Si vacancy near the pseudomorphic Si0.5Ge0.5/Si(001) interface, 4.8 Å into the Si from interface 1, at a site bonded to 4 Si | r²SCAN (remark: one site in one model; shallow levels aren't counted) | stable charge with the Fermi level at the VBM of Si0.5Ge0.5: 0.00 e | stable charge with the Fermi level at the CBM of Si0.5Ge0.5: -2 e